a mean-field microkinetic model on RPBE//rev-vdW-DF2 (worse than guessing on published processes) run on thermal ALD of TiN on N/Ti-terminated TiN(100) from Ti(N(CH3)2)3Cp, then NH3, then H2, doses: 10 Pa for 2 s then 100 Pa for 10 s then 100 Pa for 10 s, with 5 s purges (remark: this model missed its lab check; the model lacks some of a nitride's states, so a lack of growth may be false; growth from the precursor alone may be false; the model has no sink for the precursor's carbon, so any that stays limits growth; no growth of TiN; that may be false, as this functional puts deposition too far uphill) finished: net number of N atoms deposited per unit area per cycle at 100 °C = 0.00 atoms/nm², net number of Ti atoms deposited per unit area per cycle at 100 °C = 0.00 atoms/nm², net number of N atoms deposited per unit area per cycle at 200 °C = 0.00 atoms/nm², net number of Ti atoms deposited per unit area per cycle at 200 °C = 0.00 atoms/nm², net number of N atoms deposited per unit area per cycle at 300 °C = 0.00 atoms/nm², net number of Ti atoms deposited per unit area per cycle at 300 °C = 0.00 atoms/nm²
a mean-field microkinetic model on optB88-vdW//rev-vdW-DF2 (worse than guessing on published processes) run on thermal ALD TaN grown on N-terminated (101̄1) ε-TaN with Ta(CH₃)₃Cl₂ and NH₃ dosed in that order, doses: 10 Pa for 2 s then 100 Pa for 10 s, with 5 s purges (remark: this model missed its lab check; the model lacks some of a nitride's states, so a lack of growth may be false; growth from the precursor alone may be false; the model has no sink for the precursor's carbon, so any that stays limits growth; self-limited growth, off the film's composition, with solid C favoured) finished: net number of N atoms deposited per unit area per cycle at 400 °C = 0.75 atoms/nm², net number of Ta atoms deposited per unit area per cycle at 400 °C = 0.51 atoms/nm²